CaLaPd$_6$Au$_4$ (space group Immm, #71) by HISS => theoretical band gap E$_g$ 0.00 eV